{"formula": "Ru3Ga", "sg": "I4/mmm", "xc": "LAK", "remark": "doubtful: it includes the strain energy of another functional's geometry", "E_form [eV per atom]": -0.01}
{"formula": "SrCa2LaNi", "sg": "P4/mmm", "xc": "HSE06", "E_form [eV per atom]": -0.09}
{"formula": "KCo₂P₂", "sg": "#139", "xc": "SevenNet-l3i5 (machine-learned potential)", "E_form [eV per atom]": -0.64}
{"formula": "NbRuPtAl", "sg": "#119", "xc": "SevenNet-l3i5 (machine-learned potential)", "E_form [eV per atom]": -0.68}
{"formula": "BaSrSn2S4", "sg": "P2/m", "xc": "HSE06", "remark": "doubtful: it includes the strain energy of another functional's geometry", "E_form [eV per atom]": -1.26}
{"formula": "RbLuIn2I6", "sg": "R3", "xc": "MACE-MPA-0 (machine-learned potential)", "E_form [eV per atom]": -1.19}
{"formula": "HfZrW₂V₄Ge₄", "sg": "#107", "xc": "GGA-PBEsol", "E_form [eV per atom]": -0.37}
{"formula": "Hf2CAs", "sg": "R3m", "xc": "HSE06", "E_form [eV per atom]": -1.04}
{"formula": "BaLaAgS₃", "sg": "#63", "xc": "BLYP", "remark": "doubtful: it includes the strain energy of another functional's geometry", "E_form [eV per atom]": -1.81}
{"formula": "Sc₆Bi₂SbS₃", "sg": "#12", "xc": "MS1", "E_form [eV per atom]": -1.32}
{"formula": "SnSSe", "sg": "#9", "xc": "LAK", "E_form [eV per atom]": -0.44}
{"formula": "KBaBO₃", "sg": "#12", "xc": "OFR2", "E_form [eV per atom]": -2.53}